First-principles data

rearranged amorphous InGaZnO₄ with OH, then modified by replacing OH with Br (0.9 per nm²), recoil ejection of Br from the surface, outermost Br atom with 1 Br-In bond to the surface, recoil along the outward surface normal, 1.16 nm² cell, 0 K
functional: r2SCAN
remark: a learned potential made the glass
initial length of the Br–In bond to the surface: 2.57 Å
QTAIM charge of the kicked Br atom prior to the kick: -0.60 e
mean Bader charge on the bonded In neighbors before the kick: 1.86 e